Calculated properties

H_i in the interface region of Al$_{2}$O$_{3}$ on As-terminated GaAs(001), depth 1.0 Å in GaAs from interface 2, bottom GaAs(001) face (As-terminated) in contact with Al$_{2}$O$_{3}$, As coordination 1 at charge +1 and 1 at charge -1; r2SCAN (remark: one site in one model; one charge is only metastable; the same calculation in HSE06 missed its lab check); transition level above valence band of GaAs (+1/0) 1.12 eV